First-principles data

compound; space group; functional; formation energy [eV per atom]
HoCoSi2; No. 63; r2SCAN; -0.76
zircon-type lanthanum vanadate; -; HSEsol; -3.20
Li7SbO6; No. 146; r2SCAN; -2.00
Ag2CdGeS4; No. 82; r2SCAN; -0.44
BaIn4Se7; No. 31; r2SCAN+rVV10; -0.98
CdIn4P4S; No. 160; r2SCAN+rVV10; -0.43
YFe5B2; No. 71; r2SCAN; -0.22
AlGe; P-1; r2SCAN; 0.05
SbTe2Se6; No. 2; r2SCAN+rVV10; 0.01
YScZn; P4/nmm; PBEsol; -0.22
AuIn3O6; No. 12; r2SCAN+rVV10; -1.18
RbLaSi(CN2)4; No. 82; r2SCAN+rVV10; -0.64
Li2Co3NbO8; No. 186; r2SCAN+U; -1.92
Sm2Mn2O7; No. 227; r2SCAN; -2.87
Y2SnSe; No. 141; r2SCAN; -1.48
Cu4TeS3; Pmn21; r2SCAN; -0.21
Ge3AsP2; C2/m; r2SCAN+rVV10; -0.03
Zr3Al3C; No. 227; r2SCAN; -0.63
TbCu4In; No. 216; r2SCAN; -0.32
Ag2InBSe4; No. 1; r2SCAN+rVV10; -0.31
Ca2LaIr; No. 63; vdW-DF-cx; -0.37
K2BaSnTe4; No. 121; r2SCAN; -1.16
HfZr2O; No. 52; r2SCAN+rVV10; -1.52
CdBeS2; I-42d; r2SCAN; -0.98